Task: estimate the ωB97X-D3(BJ) result for the entrance-channel complex of the gas-phase WH₃Br₂ + AlH₃ → WH₄Br + AlH₂Br exchange reaction (total electron spin 1/2).
Answer: Nα − Nβ on the first reactant fragment 0.98

Task: estimate the ωB97X-D3(BJ) result for the reactant complex of the gas-phase abstraction CoH(PF3)4 + Cl → Co(PF3)4 + HCl (doublet).
Answer: Nα − Nβ on the first reactant fragment 0.83

Q: What does ωB97X-D3(BJ) give for the post-reaction complex for the gas-phase ligand metathesis IrF₆ + Ga(CH₃)₃ → Ir(CH₃)F₅ + Ga(CH₃)₂F (quartet state)?
A: The Nα − Nβ on the first reactant fragment is 2.03.